Calculated properties

CrO2Cl2 adsorption complex on clean Cu(111), associative (non-dissociative) adsorption at 1.14 nm⁻² by vdW-DF2 -> shortest bond from adsorbate O to surface Cu 2.04 Å